Calculated properties

compound	symmetry	case	functional	remark	result
V_O+H near the interface of Al2O3 and In-terminated InAs(001)	-	0.4 Å into the amorphous Al2O3 from interface 1, the upper cation-terminated (001) face of InAs against Al2O3	HSE06	one site in one model; includes a wider rearrangement of the stack; a lower structure may be missing; the passivant doesn't stay bonded at the defect; its depth differs with its charge; not checked against measurements	E_bind(H) (relative to the isolated atom, ε_F at the VBM of InAs, positive if exothermic) 2.37 eV
HfZrO4 (HZO)	Pc	pair made of a substitutional La impurity at the Hf site and an O monovacancy, polar orthorhombic phase, Hf and Zr in alternate (001) planes, charge -2, spin 1/2, on the O site with 2 Hf and 1 Zr at a mean 2.11 Å, about C1 symmetry, nucleus: Zr with 6 O at 2.05 to 2.38 Å, 5.06 Å from the atom with the most spin	PBEsol on HSE06 geometries	hardly checked against measurements for such a metal; much of the isotropic part may be the PAW potential's error; the isotropic part is numerically unsure by about 3 MHz; the orbital term is left out, and may be large; the isotropic part lacks core polarization	isotropic hyperfine parameter a for zirconium-91 4.71 MHz
CH2CH2I on Cl-precovered Mo(110) (8.9 Cl/nm²)	-	surface cell area 1.12 nm²	r2SCAN+rVV10//rev-vdW-DF2	the same calculation in rev-vdW-DF2 missed its lab check on clean surfaces; the layer rearranges into a higher form than its reference, and a lower one may exist	E_form (ref. CH4(g), HI(g), H2(g)) 2.40 eV
OH/H-terminated Ge(100)-(2×1) (one of each per dimer, all OH on the same side of the dimer row)	-	surface O atom (bonded to H and Ge, and to Mo of the adsorbate; donating an H bond to O; 0.1 Å below the adsorbate-free surface's top heavy atom) beside intact adsorbed MoO2Cl2, surface coverage 0.78 nm⁻²	r2SCAN on r2SCAN+rVV10 geometries	-	Bader atomic charge q(O) in the electronic ground state -1.25 e; QTAIM charge of O in the presence of the core hole, including the hole's charge -0.86 e
the reaction CH3OH* → CH2OH* + H* on Ir(111) precovered with 1.9 (MeCp) per nm²	-	1.61 nm² cell	r2SCAN+rVV10//rev-vdW-DF2	the same calculation in rev-vdW-DF2 missed its lab check on clean surfaces' barriers; it binds differently on the clean surface; the clean surface's cell may differ in width	ΔE_a,app (covered − clean), with gas-phase reference states 0.22 eV
AlN (aluminum nitride)	-	substitutional Au impurity at the Al site, total magnetic moment 2 μB for q = 0 and 1 μB for q = -1	DD-r2SCAN	such barriers missed their lab check, and real ones can be far lower	nonradiative hole capture barrier in the Marcus approximation, charge state -1 before capture 1.62 eV
alpha-aluminum oxide	-	substitutional Cr impurity at the Al site, charge +1, spin 1, about C1 symmetry, nucleus: Al with 6 O at 1.85 to 1.96 Å, 3.26 Å from the atom with the most spin, mean of 2 alike	HSE06	the isotropic part lacks core polarization	²⁷Al isotropic hyperfine coupling constant 4.12 MHz; ²⁷Al dipolar hyperfine coupling b (A_∥ = a_iso + 2b) 0.81 MHz
the aqueous oxidation of the Si-H bond of SiH(SiH3)F-H (a cluster model of silicon) by peracetic acid	-	3 further explicit waters, etchant at 1 mol/L, multistep oxidation	ωB97M-V/C-PCM//B3LYP-D4	this method missed its lab check	largest free energy barrier at 25 °C measured from the reactants or any preceding minimum 95.1 kJ/mol; log10 of the reaction rate per bond in 1/s from the Eyring equation at 25 °C with 1 M etchant -3.9